{"formula": "rhombohedral Li4BaAs2", "sg": "R-3m", "case": "temperature: 300, doping: 20", "xc": "r2SCAN with spin-orbit coupling", "conductivity mass with 10²⁰ electrons per cm³ at 300 K [mₑ]": 0.46, "peak power factor with electrons at 300 K for 10 fs [μW/(cm K²)]": 10.5, "peak power factor with electrons at 300 K for 10 fs along the best axis [μW/(cm K²)]": 11.9, "conductivity mass with 10²⁰ holes per cm³ at 300 K [mₑ]": 0.76, "peak power factor with holes at 300 K for 10 fs [μW/(cm K²)]": 5.4, "peak power factor with holes at 300 K for 10 fs along the best axis [μW/(cm K²)]": 6.3}
{"formula": "OsAs2Se", "sg": "P21/c", "case": "temperature: 300, doping: 20", "xc": "r2SCAN with spin-orbit coupling", "conductivity mass with 10²⁰ electrons per cm³ at 300 K [mₑ]": 0.48, "peak power factor with electrons at 300 K for 10 fs [μW/(cm K²)]": 2.7, "peak power factor with electrons at 300 K for 10 fs along the best axis [μW/(cm K²)]": 3.6, "conductivity mass with 10²⁰ holes per cm³ at 300 K [mₑ]": 0.31, "peak power factor with holes at 300 K for 10 fs [μW/(cm K²)]": 2.3, "peak power factor with holes at 300 K for 10 fs along the best axis [μW/(cm K²)]": 4.4}
{"formula": "cubic TaNb3Fe4Ru4Al4", "sg": "P-43m", "case": "temperature: 300, doping: 20", "xc": "r2SCAN with spin-orbit coupling", "conductivity mass with 10²⁰ electrons per cm³ at 300 K [mₑ]": 0.36, "peak power factor with electrons at 300 K for 10 fs [μW/(cm K²)]": 4.1, "peak power factor with electrons at 300 K for 10 fs along the best axis [μW/(cm K²)]": 4.1, "conductivity mass with 10²⁰ holes per cm³ at 300 K [mₑ]": 0.57, "peak power factor with holes at 300 K for 10 fs [μW/(cm K²)]": 13.9, "peak power factor with holes at 300 K for 10 fs along the best axis [μW/(cm K²)]": 13.9}
{"formula": "CsLiAl4Sb2Te4", "sg": "I-4m2", "case": "temperature: 300, doping: 20", "xc": "r2SCAN with spin-orbit coupling", "conductivity mass with 10²⁰ electrons per cm³ at 300 K [mₑ]": 0.41, "peak power factor with electrons at 300 K for 10 fs [μW/(cm K²)]": 2.3, "peak power factor with electrons at 300 K for 10 fs along the best axis [μW/(cm K²)]": 3.3, "conductivity mass with 10²⁰ holes per cm³ at 300 K [mₑ]": 1.34, "peak power factor with holes at 300 K for 10 fs [μW/(cm K²)]": 10.3, "peak power factor with holes at 300 K for 10 fs along the best axis [μW/(cm K²)]": 15.5}
{"formula": "tetragonal Zr3Pt2CuIn2Sb", "sg": "I-4m2", "case": "temperature: 300, doping: 20", "xc": "r2SCAN with spin-orbit coupling", "conductivity mass with 10²⁰ electrons per cm³ at 300 K [mₑ]": 0.77, "peak power factor with electrons at 300 K for 10 fs [μW/(cm K²)]": 5.9, "peak power factor with electrons at 300 K for 10 fs along the best axis [μW/(cm K²)]": 8.5, "conductivity mass with 10²⁰ holes per cm³ at 300 K [mₑ]": 1.39, "peak power factor with holes at 300 K for 10 fs [μW/(cm K²)]": 8.9, "peak power factor with holes at 300 K for 10 fs along the best axis [μW/(cm K²)]": 10.4}